Calculated properties

compound & system & method & remark & energy change of the surface reaction, each species adsorbed on its own [eV] \\
\hline
reaction MoO2(CH3C(O)CHC(CH2)O)(acac)* → MoO2(acac)* + CH3C(O)CHC(CH2)O* on Mo(111) & acac: acetylacetonate & optB88-vdW//rev-vdW-DF2 & this method puts whole depositions too far uphill & -0.47 \\
the reaction CH2C(CH2)CH2O* + O* → CH2C(CH2)CHO* + OH* on Ru(0001) & - & rev-vdW-DF2 & not checked against measurements & 0.35 \\